At the PBEsol level, CuIn2 in C2/m shows a shortest distance between two atoms of 2.687 Å.

At the PET-MAD-S 1.6 (machine-learned potential) level, Sb₂SeTe₂ in P2₁/m, no. 11 shows a formation energy of -0.18 eV per atom.

At the HSE06 level, a nanosheet of Bi₂SSe₂ in R-3m, no. 166 (3 layers thick) shows an ionization energy of 5.84 eV.

According to PBEsol, the InBNAs(11-20) surface in R3m, no. 160 (3.5-Å-thick slab) has a mean distance to the nearest neighbour of 1.730 Å, a distance between the film's outermost nuclei of 2.224 Å and a shortest distance between two atoms of 1.394 Å.